formula	symmetry	system	method	remark	smallest-magnitude principal value of the ⁶⁹Ga hyperfine tensor [MHz]	⁶⁹Ga A-tensor eigenvalue of intermediate magnitude [MHz]	⁶⁹Ga A-tensor eigenvalue of largest magnitude [MHz]
wurtzite gallium nitride	P6₃mc	substitutional Re impurity at the Ga site, charge +2, spin 1, about C3v symmetry, nucleus: Ga with 4 N at 1.93 to 2.03 Å, 3.27 Å from the atom with the most spin, mean of 3 alike	HSE06	the isotropic part lacks core polarization	25.1	25.3	34.7